1. monoclinic ScGaAl₄N₆ (space group No. 8), on the lattice of ScInAl4N6: PBEsol mean distance to the closest neighbouring atom 1.938 Å, average Ga-site bond length (4 nearest neighbors) 2.005 Å
2. cubic TaMnCoAl (space group No. 216), +1.5% uniaxial strain along [110], other dimensions held: PBE mean distance to the closest neighbouring atom 2.575 Å, d_min(Co–first shell) 2.574 Å, distance from Co to its farthest first-shell neighbor 2.604 Å
3. Cu3Au-type TiZn₃, on the lattice of VZn3: PBE mean distance to the closest neighbouring atom 2.704 Å, average Ti-site bond length (12 nearest neighbors) 2.704 Å
4. hexagonal K₅AuAs₂ (space group No. 194), +1.6% biaxial strain in the (10-10) plane, other dimensions held: PBEsol mean distance to the closest neighbouring atom 3.009 Å, d_min(As–first shell) 2.484 Å, distance from As to its farthest first-shell neighbor 2.484 Å
5. MoSe2, sheet, +0.5% biaxial strain in its plane: PBEsol mean distance to the closest neighbouring atom 2.519 Å, vertical distance between the top and bottom atoms 3.317 Å, d_min(Se–first shell) 2.519 Å, distance from Se to its farthest first-shell neighbor 2.519 Å
6. A15 V3Ga (space group Pm-3n), +5.4% shear strain between [001] and [110]: PBE mean distance to the closest neighbouring atom 2.464 Å, d_min(V–first shell) 2.394 Å, distance from V to its farthest first-shell neighbor 3.095 Å
7. trigonal LaSc₂N₃ (space group No. 164), on the lattice of YSc2N3: PBEsol mean distance to the closest neighbouring atom 2.265 Å, average La-site bond length (6 nearest neighbors) 2.465 Å
8. GaAl2N3 (space group Cm), +1.5% biaxial strain in the (010) plane, other dimensions held: PBEsol mean distance to the closest neighbouring atom 1.918 Å, d_min(Al–first shell) 1.906 Å, distance from Al to its farthest first-shell neighbor 1.931 Å